1. AmVS3 in Pnma: DFT (r2SCAN) nearest neighbours (V–S) 2.31 Å, nearest neighbours (Am–S) 2.94 Å
2. Y2ZrGe2 in P4/mbm: DFT (r2SCAN) nearest neighbours (Ge–Ge) 2.61 Å, nearest neighbours (Zr–Ge) 2.92 Å, nearest neighbours (Y–Ge) 2.96 Å
3. SnHf2P in P6_3/mmc: DFT (r2SCAN) nearest neighbours (Hf–P) 2.54 Å, nearest neighbours (Hf–Sn) 3.00 Å
4. GaC4N2H4I3 in P-1: r2SCAN+rVV10 nearest neighbours (C–H) 1.08 Å, nearest neighbours (C–N) 1.33 Å, nearest neighbours (Ga–N) 2.03 Å, nearest neighbours (Ga–I) 2.52 Å